At the SOGGA11 level, CsRbOsO2F4 (Cm) (biaxial ε_∥ = +1.5%, (001) plane) shows an elastic strain energy of 0.525 meV/atom and a mean in-plane stress σ_∥ (positive = tensile) of 0.511 GPa.
At the PBEsol level, KCaP (P4/nmm) shows an average volume per atom of 26 A^3/atom.
At the r2SCAN level, Ru7Ir (P-6m2) shows an average volume per atom of 14 A^3/atom.
At the PET-OMat-S (machine-learned potential) level, NbV3C4 (Pmm2) shows an average volume per atom of 12 A^3/atom.
At the PET-OMat-S (machine-learned potential) level, Ti5Pd3 (P4/mmm) shows a G_H of 48.53 GPa, a modulus of elasticity (Hill average) of 130.2 GPa, a single-crystal elastic constant C11 of 197.1 GPa, a single-crystal elastic constant C12 of 87.16 GPa, a single-crystal elastic constant C13 of 124.3 GPa and a single-crystal elastic constant C33 of 164.3 GPa.
At the HSE06 level, Rb4H2O2BrCl (Pm) shows a m_e* of 0.42 m_0.
According to vdW-DF3-opt1, HfIrPtAu (Pmmm) has an average volume per atom of 16 A^3/atom.
At the HSE06 level, AsNO (P32) shows a theoretical energy gap of 3.8 eV.